First-principles data

Crystal, Space group, System, Theory, Remark, Surface energy γ [J/m2], measured
HfMoN2, P-6m2, "(11-20) surface, 7.3 Å film", DFT (PBE), doubtful: it includes the strain energy of another functional's geometry, 2.19, -
PtPdGe2, Pmc21, "(010) surface, 6.1 Å film", PET-OMat-S (machine-learned potential), -, 1.34, -
rock-salt InN, -, "(110) slab, 21.4 Å film", DFT (PBEsol), -, 1.68, -
β-Si3N4, -, "(0001) slab, 5.8 Å film", PBE+D3, doubtful: it includes the strain energy of another functional's geometry, 2.91, "Si3N4 (phase not stated): mean surface energy = 1.8 J/m² (powder, clean, not oxidised)"
Ga3SbAs2, P3m1, "(11-20) surface, 10.4 Å film", DFT (PBE), -, 0.46, -
Mo2CoS4, C2/m, "(001) slab, 16.1 Å film", PET-OMat-S (machine-learned potential), -, 1.82, -
C2Si, P3m1, "(11-20) surface, 4.4 Å film", DFT (PBE), -, 1.88, -
InGa2P2Sb, I-4m2, "(100) slab, 8.2 Å film", MACE-MPA-0 (machine-learned potential), -, 0.50, -
SnGeO4, P-421m, "(100) slab, 6.9 Å film", DFT (PBE), doubtful: it includes the strain energy of another functional's geometry, 0.94, -
Si2CGe, P3m1, "(11-20) slab, 6.9 Å film", PET-OMAD-S (machine-learned potential), -, 0.61, -
petříčekite (CuSe2), -, "(010) slab, 12.5 Å film", r²SCAN+rVV10, doubtful: it includes the strain energy of another functional's geometry, 0.47, -
PtNiSi2, Pmn21, "(100) surface, 5.3 Å film", DFT (r2SCAN), doubtful: it includes the strain energy of another functional's geometry, 1.68, -
TaMoC2, Imm2, "(100) slab, 7.4 Å film", DFT (PBEsol), -, 3.22, -
ZrTiSi2, Pmn21, "(100) slab, 9.2 Å film", PET-OMAD-S (machine-learned potential), -, 2.03, -
TiMoN2, P-6m2, "(11-20) slab, 8.5 Å film", DFT (PBE), doubtful: it includes the strain energy of another functional's geometry, 2.73, -
InGaAl2N4, P3m1, "(11-20) slab, 8.1 Å film", DFT (PBE), -, 1.49, -
Na2BrF, P4/mmm, "(110) slab, 5.6 Å film", DFT (PBE), -, 0.00, -
theta-Al2O3, C2/m, "(100) surface, 5.7 Å film", rigid-ion Morse (force field), -, 1.70, Al2O3 (phase not stated): mean surface energy = 0.905 J/m² (face)
YScN2, P4/mmm, "(110) surface, 14.2 Å film", DFT (PBE), -, 0.90, -
β-Ga2O3, -, "(100) slab, 6.0 Å film", DFT (r2SCAN), -, 0.64, -
ThCr2Si2-type BaCo2As2, -, "(101) slab, 7.6 Å film", DFT-LDA, doubtful: it includes the strain energy of another functional's geometry, 1.15, -
alpha-GeTe, R3m, "(11-20) slab, 6.2 Å film", RPBE, doubtful: it includes the strain energy of another functional's geometry, 0.25, -
YAlO3, R-3c, "(11-20) slab, 10.6 Å film", SevenNet-0 (machine-learned potential), -, 1.19, -
Co3Pd, Imm2, "(100) slab, 6.4 Å film", DFT (PBE), doubtful: it includes the strain energy of another functional's geometry, 2.30, -
TaNbN2, P-6m2, "(11-20) slab, 4.4 Å film", r²SCAN+SOC, doubtful: it includes the strain energy of another functional's geometry, 2.75, -
TaNbP4, Cm, "(010) surface, 4.9 Å film", revTPSS, doubtful: it includes the strain energy of another functional's geometry, 2.14, -
ZrTiSi4, F222, "(110) surface, 8.5 Å film", DFT (r2SCAN), doubtful: it includes the strain energy of another functional's geometry, 2.06, -
TiNbCN, P3m1, "(11-20) slab, 4.4 Å film", vdW-DF-cx, doubtful: it includes the strain energy of another functional's geometry, 3.05, -
rock-salt TiN, -, "(110) slab, 5.9 Å film", DFT (PBE), doubtful: it includes the strain energy of another functional's geometry, 2.72, -
GaAlPSb, R3m, "(11-20) slab, 6.2 Å film", DFT (PBE), -, 0.57, -
PtNiGeSi, Pmc21, "(010) slab, 5.9 Å film", MACE-MPA-0 (machine-learned potential), -, 1.53, -
AgCuSn, I4/mmm, "(001) slab, 18.9 Å film", DFT (PBEsol), -, 0.61, -